| Formula | Symmetry | System | Theory | Long-wavelength refractive index (IPA) | Long-wavelength birefringence in the independent-particle approximation |
|---|---|---|---|---|---|
| orthorhombic GeH3Rb | Pnma | gap: HSE06, wavelength: 589, thickness: 500 | r2SCAN+rVV10 with independent particles and HSE06's gap, at long wavelengths | 1.90 | 0.038 |
| orthorhombic FeKO2 | Pna21 | gap: own, wavelength: 589, thickness: 500 | r2SCAN+U with independent particles and r2SCAN+U's gap, at long wavelengths | 1.91 | 0.018 |
| Ca5SnBr6 | C2/m | gap: HSE06, wavelength: 589, thickness: 500 | r2SCAN+rVV10 with independent particles and HSE06's gap, at long wavelengths | 2.17 | 0.053 |
| orthorhombic LiNaO7Si3 | C2221 | gap: HSE06, wavelength: 589, thickness: 500 | r2SCAN with independent particles and HSE06's gap, at long wavelengths | 1.52 | 0.003 |